Calculated properties

tetragonal ScZrRuCo (P4mm), -1.2% (100) biaxial strain | r²SCAN | c 6.232 Å | calculated density 7.725 g/cm3 | ⟨dNN⟩ 2.731 Å | shortest Co–X distance (X in the first shell) 2.710 Å | longest Co bond length in the first coordination shell 3.226 Å | relative change in the (100) interplanar spacing 0.685 %